FeCoSeTe in Pmm2, -0.75% biaxial strain in the (001) plane by rev-vdW-DF2 -> density of states within about 0.2 eV of the Fermi level 0.575 states/eV per atom, mean Fermi velocity 3.114 10⁵ m/s, energy relative to the unstrained cell 1.173 meV/atom, mean in-plane stress, positive in tension -1.078 GPa
ordered Hf₀.₅Ti₀.₅Ge₀.₅Si₁.₅ in C2, (010) biaxial strain, ε = -0.8% by GGA-PBE -> density of states within about 0.2 eV of the Fermi level 0.339 states/eV per atom, energy relative to the unstrained cell 2.603 meV/atom, mean in-plane stress, positive in tension -3.254 GPa
ZrFeAuIn in P4mm by GGA-PBE -> density of states within about 0.2 eV of the Fermi level 0.570 states/eV per atom, mean Fermi velocity 3.545 10⁵ m/s, largest spin moment on one atom 1.741 μB
N1 Ti2 in R3̄m by r²SCAN -> density of states within about 0.2 eV of the Fermi level 0.807 states/eV per atom, mean Fermi velocity 3.047 10⁵ m/s
Re1 S1 Se1 in R3m by GGA-PBE -> density of states within about 0.2 eV of the Fermi level 0.680 states/eV per atom, mean Fermi velocity 3.568 10⁵ m/s
PbCaFeNbO6 in F-43m by GGA-PBE (remark: doubtful) -> density of states within about 0.2 eV of the Fermi level 0.532 states/eV per atom, spin polarisation near the Fermi level -35.31 %, largest spin moment on one atom 2.320 μB
Nb6ZnSn in Pm-3 by GGA-PBEsol (remark: doubtful: the k-mesh, or the interpolation on it, may be too coarse) -> density of states within about 0.2 eV of the Fermi level 1.538 states/eV per atom
Nb2Ti2CN in Pm by rev-vdW-DF2 -> density of states within about 0.2 eV of the Fermi level 0.485 states/eV per atom
Ge2 Si4 W3 in I4/mmm, under biaxial strain of +2.25% in the (001) plane, other dimensions fixed by GGA-PBEsol -> density of states within about 0.2 eV of the Fermi level 0.143 states/eV per atom, energy relative to the unstrained cell 21.82 meV/atom, mean in-plane stress, positive in tension 10.75 GPa
Nb4VN5 in I4/mmm by GGA-PBEsol -> density of states within about 0.2 eV of the Fermi level 0.554 states/eV per atom, spin polarisation near the Fermi level 16.16 %, largest spin moment on one atom 0.803 μB
hexagonal FeTe in P6₃/mmc by PW91 -> density of states within about 0.2 eV of the Fermi level 1.018 states/eV per atom, mean Fermi velocity 2.920 10⁵ m/s, spin polarisation near the Fermi level -35.97 %, largest spin moment on one atom 2.231 μB; vs experimental value: FeTe (P4/nmm): ordered moment 2 μB (for Fe, approximate value, slight excess Fe, neutron diffraction)
N1 Ta1 in P6₃/mmc, (0001) biaxial strain, ε = -3% by GGA-PBEsol -> density of states within about 0.2 eV of the Fermi level 0.195 states/eV per atom, mean Fermi velocity 5.770 10⁵ m/s, energy relative to the unstrained cell 51.12 meV/atom, mean in-plane stress, positive in tension -27.14 GPa
B2 RuAl in Pm-3m, +1% biaxial strain in the (111) plane, other dimensions held by GGA-PBEsol -> density of states within about 0.2 eV of the Fermi level 0.812 states/eV per atom, mean Fermi velocity 5.464 10⁵ m/s, energy relative to the unstrained cell 4.093 meV/atom, mean in-plane stress, positive in tension 5.031 GPa
C4 Cr4 Hf1 V1 in C2/m by r²SCAN -> density of states within about 0.2 eV of the Fermi level 0.664 states/eV per atom, spin polarisation near the Fermi level 50.38 %, largest spin moment on one atom 1.440 μB
Fe3Al in Fm-3m by AM05 -> density of states within about 0.2 eV of the Fermi level 0.850 states/eV per atom, mean Fermi velocity 2.512 10⁵ m/s, spin polarisation near the Fermi level -41.35 %, largest spin moment on one atom 2.327 μB; vs experimental value: ordered moment 2.14 μB (for Fe, Fe I site)
rock salt PtH by GGA-PBE -> density of states within about 0.2 eV of the Fermi level 0.273 states/eV per atom, mean Fermi velocity 7.084 10⁵ m/s
AgCu2In in F-43m, at 8 GPa by LDA -> density of states within about 0.2 eV of the Fermi level 0.259 states/eV per atom, mean Fermi velocity 13.06 10⁵ m/s
Nb1 S4 Sn1, sheet, uniaxially strained in-plane by +0.75%, normal to a shortest lattice vector by GGA-PBEsol -> density of states within about 0.2 eV of the Fermi level 0.452 states/eV per atom, energy relative to the unstrained cell 0.420 meV/atom, uniaxial stress, positive in tension 0.517 N/m
ordered Hf₀.₄Zr₀.₂Ti₀.₄N in I4/mmm by rSCAN -> density of states within about 0.2 eV of the Fermi level 0.369 states/eV per atom
WNbP2Br2 in P-6m2, -0.8% biaxial strain in the (0001) plane by r²SCAN+rVV10 -> density of states within about 0.2 eV of the Fermi level 0.691 states/eV per atom
Bi3 Cu3 Sn2 in P4mm by LDA -> density of states within about 0.2 eV of the Fermi level 0.476 states/eV per atom
As1 In2 N1 in P4̄m2 by r²SCAN (remark: doubtful) -> density of states within about 0.2 eV of the Fermi level 0.089 states/eV per atom
N4 Nb2 Ta1 Ti1 in P3m1, (0001) biaxial strain, ε = +1.5% by LDA -> density of states within about 0.2 eV of the Fermi level 0.296 states/eV per atom
C1 N3 Ti4 in Cmmm by LDA -> density of states within about 0.2 eV of the Fermi level 0.375 states/eV per atom